crystal & symmetry & case & theory & remark & result \\
\hline
Si & Fd$\bar{3}$m, No. 227 & substitutional Ti on the Si site at a perfect screw dislocation, Burgers vector 1/2⟨110⟩, line along ⟨110⟩, core structure: glide set, reconstructed with a double period, one defect per 15.4 Å of line & DFT (r2SCAN) & this method missed its lab check & dislocation binding energy for a Fermi level 0.21 eV above the valence band maximum, positive if attractive 1.32 eV; dislocation binding energy for a Fermi level 0.57 eV above the valence band maximum, positive if attractive 1.33 eV \\
GaP & F$\bar{4}$3m, No. 216 & Ni interstitial at the perfect screw (0°) dislocation, Burgers vector 1/2⟨110⟩, line along ⟨110⟩, core structure: glide set, reconstructed with a double period, one defect per 15.4 Å of line & DFT (r2SCAN) & this method missed its lab check in Si & dislocation binding energy for a Fermi level 0.16 eV above the valence band maximum, positive if attractive 1.13 eV; dislocation binding energy for a Fermi level 1.38 eV above the valence band maximum, positive if attractive 1.54 eV \\
SiC & P6$_3$mc, No. 186 & aluminum replacing silicon at the carbon-core 90° Shockley partial basal dislocation, 4H polytype, Burgers vector 1/3⟨1-100⟩, line along ⟨11-20⟩, glide plane (0001), core structure: glide set, with the single-period reconstruction, one defect per 12.3 Å of line & HSE06 on r2SCAN geometries & the same calculation in r2SCAN missed its lab check in Si & dislocation binding energy for a Fermi level 0.51 eV above the valence band maximum, positive if attractive 0.70 eV; dislocation binding energy for a Fermi level 2.61 eV above the valence band maximum, positive if attractive 0.47 eV \\